When triclinic Bi6Sb2AsPO8Cl2 [P1, no. 1] is calculated with MACE-MPA-0 (machine-learned potential), the incompressibility is 25 GPa.

We ran SevenNet-0 (machine-learned potential) on rhombohedral LaIn2ScO6 [R3, no. 146] and found that its heat of formation is -2.54 eV per atom.

We ran rev-vdW-DF2 on trigonal Si3H [P-3m1, no. 164] and found that its volume per atom is 18.2 Å^3/atom.

When NbCrN [P4/nmm] is calculated with r2SCAN meta-GGA, the electronic density of states near the Fermi level (within about 0.4 eV) is 0.363 states/eV per atom.

When a (100) slab of monoclinic zinc metasilicate (ZnSiO3) [C2/m, no. 12] (19.9 Å film) is calculated with revPBE, the valence band maximum below the vacuum level is 6.14 eV.

When cubic BST50 (BaSrTi2O6) [Fm-3m, no. 225] is calculated with DFT (PBE), the volume per atom is 12.8 Å^3/atom.

We ran DFT-LDA on monoclinic Mo2RuIrO8 [P2/m, no. 10] and found that its calculated E_gap is 0.00 eV.

We ran PET-OMat-S (machine-learned potential) on trigonal B3N2P [P3m1, no. 156] and found that its G_Hill is 194.1 GPa, its Young's modulus (Voigt–Reuss–Hill average) is 462.3 GPa, its c11 is 458.2 GPa, its c12 is 110.0 GPa, its c13 is 118.1 GPa and its c33 is 664.1 GPa.